DFT results

Compound & Space group & System & Theory & Remark & Result \\
\hline
Si3Ge (P-4m2) doped with beryllium to 7.5×10²⁰ cm⁻³ (2.08% of the silicon sites) & - & ordered alloy, periodic array of neutral dopants, site beside 2 Si and 2 Ge, at the undoped r2SCAN lattice, site symmetry mm2 & r2SCAN & not checked against measurements; another form is close in energy, and other methods may prefer it & (E_VBM − EF)_SOC − (E_VBM − EF)_noSOC for the rigid-band pristine host with the same number of holes 0.037 eV \\
gaseous WH2(CH3CH2O)Cp & - & - & ωB97X-D3(BJ) & - & dipole moment 1.75 D \\
4H-SiC & - & pair made of Al on the Si site and Si on the C site, in its lowest form at each charge & HSE06 & not checked against measurements & algebraically smallest eigenvalue of Pij, the elastic dipole tensor, in the +1 charge state with EF at the valence-band edge (positive if the crystal expands) 0.1 eV; elastic dipole tensor, middle principal component, q = +1, EF at VBM, positive if the defect expands the lattice 32.5 eV; largest principal value of the elastic dipole tensor in charge state +1 with the Fermi level at the VBM (positive for lattice expansion) 32.5 eV \\
aqueous conversion of [Cd(C4H5O6)(H2O)6]⁺ (capped trigonal prismatic, singlet, ligand bound by 1 carboxyl O, protonated at alcohol O ×2 and carboxyl O) to [Cd(C4H5O6)(H2O)4]⁺ (octahedral, singlet, ligand bound by 2 carboxyl O, protonated at alcohol O ×2 and carboxyl O) & - & balanced by liquid water; ligand, in any protonation state: L-tartrate & ωB97M-V/SMD//B3LYP-D4 with no outer waters & not checked against measurements & ΔG° at 25 °C -14.5 kJ mol⁻¹ \\
TaC & Fm-3m, no. 225 & free-standing (111) slab, 1.16 nm thick,, 9 atomic layers, both faces Ta-terminated, 300 K, current along [1-21] & r2SCAN & not checked against measurements & ballistic conductance per width G/W at -0.2 eV relative to the Fermi level 5.11 G₀/nm; ballistic conductance per width G/W at -0.1 eV relative to the Fermi level 4.81 G₀/nm; ballistic conductance per width G/W at +0.1 eV relative to the Fermi level 8.52 G₀/nm; ballistic conductance per width G/W at +0.2 eV relative to the Fermi level 8.96 G₀/nm \\
RhAl & Pm-3m & dissolved Ga, rich limits set by the pure elements or spontaneous vacancies, ignoring other compounds & r2SCAN & this method missed its lab check & equilibrium Ea for Al-vacancy-assisted diffusion from the ground-state site, Rh-rich 2.10 eV; equilibrium Ea for Al-vacancy-assisted diffusion from the ground-state site, Al-rich 3.88 eV \\
near-interface Zn_Al in an a-Al2O3/a-InGaZnO4 stack & - & 5.0 Å into the amorphous Al2O3 from interface 1, at a site bonded to 5 O & HSE06 & one site in one model & net spin moment, q = 0 1 Bohr magnetons; d(Zn–O), shortest bond of the Zn atom, q = 0 1.922 Å; partial charge of the zinc atom from intrinsic atomic orbitals, charge state 0 1.57 e; max. Hirshfeld spin per atom (O, q = 0) 0.77 Bohr magnetons \\
SiGe (F-43m) at 6.25% Mn occupancy of the Si site (1.5×10²¹ Mn atoms per cm³) & - & ordered alloy, periodic array of neutral dopants, at the undoped r2SCAN lattice & r2SCAN & not checked against measurements & average linear lattice strain if the cell were allowed to relax 0.199 %; linear lattice strain per unit dopant concentration 1.36 Å3; calculated energy gap change attributable purely to doping-induced lattice strain 0.009 eV \\
InAs (F-43m) with Sb on 1.56% of the As sites (2.8×10²⁰ cm⁻³) & - & periodic array of neutral dopants, at the undoped r2SCAN+rVV10 lattice, no spin-orbit coupling & LAK on r²SCAN geometries & the same calculation in HSE06 missed its lab check & calculated shift in bandgap energy from the undoped to the doped crystal (host-like band edges) -0.001 eV \\
a-InGaZnO (In:Ga:Zn = 2:3:1) & - & Zn atom (bonded to 4 O; 2.80 Å from the defect) at an O vacancy holding two H (charge +2; as one H on metal and a hydroxyl; the missing O was bonded to 1 In, 2 Ga and 1 Zn; nearest metals Ga at 1.8 Å, Ga at 2.3 Å, In at 2.4 Å, Zn at 2.8 Å and Ga at 3.4 Å) & LAK on r²SCAN geometries & such values missed their lab check; a learned potential made the glass & C_Q(⁶⁷Zn) 37.9 MHz \\
Y-doped, O-deficient tetragonal HfO2 (P42/nmc) with Y on 12.5% of cation sites and compensating vacancies on 3.12% of O sites & - & clamped to the polar phase's (001) plane at +2% biaxial strain, in its own lowest orientation, one quasi-random Hf28Y4O62 cell & HSE06 on r²SCAN+rVV10 geometries & the same calculation in r2SCAN+rVV10 missed its lab check; the tetragonal cell is distorted, and is tetragonal only on average & energy difference from the polar Pca2_1 film, E − E_film(Pca2_1) -4.5 meV per formula unit \\
the aqueous cleavage of the Si-O bond of Si(OSiH3)(OH)2-OSiH3 (a cluster model of SiO2) by HF2⁻ & - & 6 further explicit waters, etchant at 1 mol/L, associative path & ωB97M-V/C-PCM//B3LYP-D4 & this method missed its lab check; in ωB97M-V/SMD it lies below a neighboring minimum, so is no barrier from that side & ΔG of TS2 vs. separated reactants (H transfer, 25 °C) 33.3 kJ mol⁻¹ \\
a-InGaZnO (In:Ga:Zn = 1:1:2) & - & Zn atom (bonded to 4 O; 3.77 Å from the defect) at an O vacancy (charge +2; the missing O was bonded to 1 Ga and 2 Zn; nearest metals Zn at 2.4 Å, Zn at 2.5 Å, Ga at 3.0 Å, Zn at 3.1 Å and Ga at 3.3 Å) & LAK on r²SCAN geometries & such values missed their lab check; a learned potential made the glass & C_Q(⁶⁷Zn) -24.1 MHz \\
perovskite BaTiO3 with 6 Nd for Ba and 6 Al for Ti in 8 formula units & - & one quasi-random cell, stress-free, space group Ama2, pseudocubic axes a ≤ b ≤ c, single domain at 0 K and fixed strain & LDA & the same calculation in r2SCAN+rVV10 missed its lab check & lowest principal static dielectric constant 28.8; principal static dielectric constant ε2 (ε1 ≤ ε2 ≤ ε3) 31.9; highest principal value of the static permittivity tensor 34.0 \\
cubic GaP & - & Pt on the Ga site, charge -2, spin 1/2, about Cs symmetry, nucleus: Ga with 4 P at 2.32 to 2.38 Å, 3.72 Å from the atom with the most spin, mean of 3 alike & PBEsol on HSE06 geometries & the isotropic part lacks core polarization & isotropic hyperfine parameter a(⁶⁹Ga) 113 MHz; Ga-69 dipolar hyperfine constant A_dip (A∥ = A_iso + 2A_dip) 4.95 MHz \\
Gd/F co-doped o-HfO2 (nonpolar Pbcn, Gd on 12.5% of cation sites, F on 6.25% of anion sites) & - & stress-free, one quasi-random Hf28Gd4O60F4 cell & HSE06 on r²SCAN+rVV10 geometries & not checked against measurements; 4f levels left out & calculated band-gap energy (counting any defect levels) 6.5 eV \\